[PW91] Pb2SnSiO6 in R-3 (remark: doubtful: it includes the strain energy of another functional's geometry): formation energy from the elements = -1.66 eV atom⁻¹
[r2SCAN+rVV10] monoclinic CoMoS2Se2 in Cm, sheet, 2-layer stack: near-Fermi-level density of states (DOS, window half-width ≈ 0.2 eV) = 0.754 states/eV per atom
[PBEsol] stannite CZTSe, bromine-for-selenium substitution, 1 out of 16: length of lattice vector a = 5.708 Å, unit-cell edge length c = 11.33 Å, mean dopant–neighbour distance over the 4 closest atoms = 2.677 Å, lattice volume change on a per-atom basis = 1.482 %
[PBEsol+D3] monoclinic arsenic telluride in C2/m, sheet, 1-layer slab: hole eff. mass (directional harmonic avg.) = 0.290 m0